Computed values

r²SCAN+rVV10 gives one CH4 molecule in SiO2 in a low-density amorphous state (transition state at a single cell's bottleneck: centre to nearest atom of the empty glass 2.79 Å, ring composition 10 Si and 10 O, shortest guest–glass separation H···O 2.42 Å) (remark: the glass is a bond-switching model) a highest harmonic frequency of the guest (host atoms fixed) of 3200 cm⁻¹, a 2nd highest harmonic vibrational wavenumber of the guest in the rigid glass of 3160 cm⁻¹, a harmonic wavenumber ν̃ of the 3rd highest guest mode in a rigid glass matrix of 3130 cm⁻¹, a 4th highest harmonic eigenfrequency of the guest with the glass immobilised of 3030 cm⁻¹, a 5th highest harmonic eigenfrequency of the guest with the glass immobilised of 1550 cm⁻¹ and a 6th highest harmonic eigenfrequency of the guest with the glass immobilised of 1540 cm⁻¹.
r²SCAN+rVV10 predicts that one Ne atom in p-OSG (SiCOH) with 2 CH3 per 3 Si (cell composition Si27C18O45H54) (guest stationary in the most stable position of one cell, its centre 2.82 Å from the nearest atom of the empty glass, nearest guest–host pair Ne–H at 2.83 Å) (remark: the glass is a bond-switching model) has a highest harmonic frequency of the guest (host atoms fixed) of 70 cm⁻¹, a 2nd highest harmonic vibrational wavenumber of the guest in the rigid glass of 60 cm⁻¹ and a harmonic wavenumber ν̃ of the 3rd highest guest mode in a rigid glass matrix of 30 cm⁻¹.